Calculations on a Ge dangling bond (backed by three O) with As in place of the Ge near the interface of GeO2 on Ge(001) (3.6 Å into the amorphous GeO2 from interface 2) with HISS (remark: one site in one model; a nearby site is lower; a lower state of another sort isn't counted; not checked against measurements) yield a passivation reaction energy (negative if exothermic) exchanging atoms with grey As and Ge (Fermi level at mid-gap of Ge) of -0.56 eV.